Computed values

formula	case	functional	remark	edge a of its 12-atom cell [Å]	edge b of its 12-atom cell [Å]	edge c of its 12-atom cell [Å]
bulk o-Hf0.5Zr0.5O2 (space group Pca2_1)	ordered alloy, at +2% biaxial strain in its (001) plane	r²SCAN+rVV10	not checked against measurements	5.350	5.136	4.998